Calculations on the (31-40)-oriented 180° domain wall in CdSe with the wurtzite structure (an IDB* with a kink every 3½ cells, whose step moves those kinks, at +3% biaxial strain across the polar axis) with r2SCAN+rVV10 yield a mean Cd bond length in the bulk-like region of a domain of 2.673 Å, a mean bond length dav of Cd in the domain-wall layer of 2.679 Å and a mean Cd bond length at the transition state for domain-wall motion of 2.689 Å.